DFT results

With PBEsol, we obtain for LiRhAl2 [Fm-3m] (wavelength: 633, thickness: 10) an average 400–700 nm optical absorption per particle volume for a small spherical nanoparticle in water of 29.8 μm² per μm³, an average 700–1350 nm optical absorption per particle volume for a small spherical nanoparticle in water of 2.9 μm² per μm³ and a ⟨ε<sub>2</sub>^inter⟩ (λ = 800–2500 nm) of 16.7.

With r2SCAN, we obtain for LiLaSb<sub>2</sub> [#11] a formation enthalpy of -1.1 eV atom⁻¹.

With r2SCAN+rVV10, from the Fermi surface, we obtain for NdRu2Ir2B4 [I41cd] a mean plasma frequency of 2.37 eV.

With r2SCAN+rVV10, we obtain for CsLiZnSe2 [I-4m2] a magnetic moment per atom of 0.0 μB per atom.